Simulation summary

Ti2O(PO4)2·H2O [P21] | DFT-r2SCAN | energy of formation: -2.53 eV per atom
Ca4Mg [I4/m] | DFT-r2SCAN | energy of formation: -0.01 eV per atom
monoclinic Na2TlNiO4 [P2/m, no. 10] | r²SCAN+U | energy of formation: -1.23 eV per atom
metastrengite (FePO4·2H2O) | r²SCAN+U | energy of formation: -1.67 eV per atom [experiment: FePO4(H2O)2 (strengite, orthorhombic, Pbca): formation enthalpy -1889 kJ/mol (298 K)]